{"compound": "BaMgGeSe4", "space_group": "P2_1/m, monoclinic", "method": "r2SCAN+rVV10", "mean electron mass [m_e]": 0.70}
{"compound": "PtIrI6Br", "space_group": "P312, trigonal", "method": "DFT-HSE06", "computed least direct gap [eV]": 1.33, "computed band gap with spin-orbit coupling [eV]": 0.88, "computed least direct gap with spin-orbit coupling [eV]": 1.21}
{"compound": "LaMgInSn", "space_group": "Pmmm, orthorhombic", "method": "DFT-r2SCAN", "remark": "metallic, and in good metals electrons carry most of the heat", "bulk over shear modulus": 1.62, "longitudinal sound speed [km/s]": 3.95, "transverse sound speed [km/s]": 2.30, "mean sound speed [km/s]": 2.55, "Debye temperature [K]": 253, "minimum lattice thermal conductivity [W/(m K)]": 0.53}
{"compound": "Ba5GeBr5", "space_group": "C2/m, monoclinic", "method": "r2SCAN+rVV10", "electrons per atom (filled shells, Br 4p)": 5.8, "band centre from the Fermi level (filled shells, Br 4p) [eV]": -5.88}
{"compound": "Zr2MnGe2", "space_group": "P4/mbm", "method": "DFT-r2SCAN", "reflectance (450 nm) [%]": 44, "reflectance (550 nm) [%]": 46, "reflectance (633 nm) [%]": 48, "reflectance (650 nm) [%]": 48}
{"compound": "Mg2Zr3TaN6", "space_group": "C2/m, monoclinic", "method": "DFT-r2SCAN", "absorption of a small sphere in water (400 to 700 nm) [μm²/μm³]": 31, "absorption of a small sphere in water (700 to 1350 nm) [μm²/μm³]": 9.8}
{"compound": "CaLa3Ir", "space_group": "P2_1, monoclinic", "method": "DFT-r2SCAN", "nearest neighbours (La–Ir) [Å]": 2.76, "nearest neighbours (Ca–Ir) [Å]": 3.06}
{"compound": "Y8As3Te4Se", "space_group": "R-3m, rhombohedral", "method": "r2SCAN+rVV10", "permittivity at 633 nm (ε1)": 2.9, "permittivity at 633 nm (ε2)": 4.1}
{"compound": "Pt8Cu2Au", "space_group": "C2/m, monoclinic", "method": "DFT-r2SCAN", "interband ε2 (0.5 eV)": 179, "interband ε2 (0.75 eV)": 114, "interband ε2 (1 eV)": 82, "interband ε2 (1.25 eV)": 58, "interband ε2 (1.5 eV)": 41, "interband ε2 (2 eV)": 24}
{"compound": "ZrTi2Al4", "space_group": "I4/mmm, tetragonal", "method": "DFT-r2SCAN", "states at the Fermi level [per eV per atom]": 0.54}
{"compound": "Na2MnOsO6", "space_group": "I4/m", "method": "r2SCAN+U", "interband ε2 (3 eV)": 9.1, "interband ε2 (5 eV)": 2.0}
{"compound": "Ba2CaOsO6", "space_group": "Fm-3m, cubic", "method": "DFT-r2SCAN", "states at the Fermi level [per eV per atom]": 0.52}